Simulation summary

Within DFT (PBEsol), the (010) surface of Ca4CTeI2 in C2/m (10.4 Å film) is found to have an ionisation energy of 2.47 eV.